Computed values

## orthorhombic La1 Ni1 (space group Cmcm, #63)
r2SCAN results
shear modulus: 13 GPa
Young's modulus: 37 GPa

## cubic Li1 Pt3 (space group Pm-3m, #221)
r2SCAN results
net moment: 0.0 μB per atom

## monoclinic tricalcium disilicate (space group P21/c, #14), interstitial magnesium atom (Mg_i)
r2SCAN, against HSE06's band edges results
defect's donor level, below the conduction-band bottom: 1.03 eV

## rhombohedral beta-copper thiocyanate
r2SCAN results
bulk modulus: 53 GPa